Calculated properties

rhombohedral Rb2PbRh3F12 (space group #166) by r²SCAN → minimum rhodium–fluorine bond distance d_min 1.99 Å, minimum lead–fluorine bond distance d_min 2.54 Å, minimum rubidium–fluorine bond distance d_min 2.77 Å
orthorhombic Y4InSe3 (space group #65) by r2SCAN+rVV10 → Drude plasma energy ħΩ_p 3.33 eV, root-mean-square Fermi velocity 5.11 ×10⁵ m/s, ρ_0λ product 24.3 ×10⁻¹⁶ Ω m², ħω_p,min 2.91 eV, largest intraband plasma frequency 3.69 eV, figure of merit ρλ along the optimal transport axis 22.0 ×10⁻¹⁶ Ω m²
rhombohedral Sc4Ir2PtZn (space group #166) by r²SCAN → ΔE_f -1.0 eV per atom
tetragonal ZrNi9Zn2 (space group #123) by r²SCAN → imaginary dielectric function ε_2 (interband only) at 3 eV 15, imaginary dielectric function ε_2 (interband only) at 5 eV 6.9
monoclinic Y5Au (space group #12) by r²SCAN → ΔE_f -0.3 eV per atom
monoclinic KMgMnCl5 (space group #15) by r2SCAN+U+rVV10 → distance to the convex hull 52 meV per atom, crystal density 2.37 g/cm³
orthorhombic Ni14PtAu (space group #38) by r²SCAN → ΔE_f 0.1 eV per atom
Ca2PbSi3O9 (space group P-1) by r²SCAN → compression modulus 71 GPa